Calculated properties

Compound; Symmetry; System; Theory; Remark; E_surf [J m-2]
rutile CrO2; P42/mnm; (100) surface, 4.4 Å film; PET-OMat-S (machine-learned potential); -; 1.19
barium gold bismuth selenide BaAuBiSe3; P21/m, monoclinic; (100) facet, thickness t = 8.4 Å; WC; doubtful: it includes the strain energy of another functional's geometry; 0.45
La2CoAg intermetallic; P21/m, monoclinic; (010) facet, thickness t = 6.7 Å; DFT-r2SCAN; -; 0.66
Mn2Fe4Co; R3m; (11-20) surface, 6.1 Å film; DFT-r2SCAN; -; 2.11
W2Mo intermetallic; Cmcm, orthorhombic; (001) facet, thickness t = 4.5 Å; PET-OMat-S (machine-learned potential); -; 2.91
Ti2TaNi intermetallic; P4/mmm, tetragonal; (110) facet, thickness t = 8.4 Å; WC; doubtful: it includes the strain energy of another functional's geometry; 2.22
Nb5Pt4Cu; P4/mmm; (110) surface, 5.9 Å film; DFT-r2SCAN; -; 2.39
YRhPdIn intermetallic; F-43m, cubic; (110) facet, thickness t = 9.4 Å; DFT (LDA); doubtful: it includes the strain energy of another functional's geometry; 1.39
PdNiCu intermetallic; I4mm, tetragonal; (110) facet, thickness t = 5.6 Å; vdW-DF-cx; doubtful: it includes the strain energy of another functional's geometry; 2.36
FeRhS4; P21/c; (010) surface, 8.2 Å film; PET-OMat-S (machine-learned potential); -; 0.54
tungsten arsenide WAs; I41md, tetragonal; (110) facet, thickness t = 4.7 Å; DFT-PBEsol; -; 1.25
SrScIn intermetallic; P4/nmm, tetragonal; (100) facet, thickness t = 4.9 Å; DFT-PBEsol; -; 0.85